Calculated properties

SCAN gives CoFeLa2O6 (R-3) (-2.25% uniaxial strain along [0001]) a calculated VBM–CBM gap of 1.12 eV.